Within r²SCAN+rVV10, a 3-atom Ta cluster on TiN(111) terminated by a complete NH layer at the positions of the next N layer (putative ground state, reactive adsorption included) (remark: it reacts with the surface, and a lower structure may well be missing; an idealized termination) is found to have a net Bader charge on the cluster of 6.27 e, a net Hirshfeld spin moment on the cluster of 0.0 μB and an adhesion energy against the free cluster frozen in this shape (positive if bound) of 20.59 eV.